HSE06 ΔSCF on r2SCAN+rVV10 geometries predicts that an N atom (in C8H21N3Ta; bonded to 2 H and Ta) of the adsorbed product of the step N-Ta(NtBu)(NEt2)2* + NH3 → N-Ta(NtBu)(NH2)(NEt2)* + HNEt2 (earlier: Ta(NtBu)(NEt2)3 binds at N-H and loses NEt2 as HNEt2) on β-Si3N4(0001) (6.0 NH2/nm², 6.0 NH/nm²) (coverage 0.67 per nm²) (remark: its lab check passed, but had no case like this; the product may have lower forms) has a N 1s core ionization energy (relative to the vacuum level of the surface with no adsorbate, calibrated using one experimental peak) of 402.56 eV and a N 1s BE shift from the substrate signal of 2.12 eV.

HSE06 gives Hf on In's site next to Zn on In's site in bixbyite In2O3 [Ia-3] (charge +1, spin 1/2, on the In site with 6 O at a mean 2.19 Å and the In site with 6 O at a mean 2.19 Å, about C1 symmetry, nucleus: O with 1 Zn at 2.08 Å and 3 In at 2.24 to 2.43 Å, with the most spin) (remark: a lower, rearranged state exists) an isotropic hyperfine interaction with the oxygen-17 nucleus of -47.0 MHz, an anisotropic ¹⁷O hyperfine coupling constant b (A∥ = a + 2b) of -81.1 MHz, an oxygen-17 quadrupole coupling constant (QCC) of -9.44 MHz, an EFG asymmetry (Vxx − Vyy)/Vzz of 0.12, a Voronoi atomic spin population ρ of 0.521 electrons and a site-projected net spin of s character (PAW sphere) of 0.010 electrons.